{"formula": "MnGe", "sg": "P213", "xc": "r2SCAN, by a search for non-collinear orders", "net moment with spins free to turn [μB per formula unit]": 0.00}
{"formula": "Tl4RhRu3O14", "sg": "R-3m", "xc": "r2SCAN, by a search for non-collinear orders", "net moment with spins free to turn [μB per formula unit]": 0.00}
{"formula": "Ru2TaO6", "sg": "P4_2/mnm, No. 136", "xc": "r2SCAN, by a search for non-collinear orders", "net moment with spins free to turn [μB per formula unit]": 0.00}